rutile HfO2 [P42/mnm]; revPBE (remark: doubtful: it includes the strain energy of another functional's geometry); ΔE (vs. P21/c phase): 7.49 meV per atom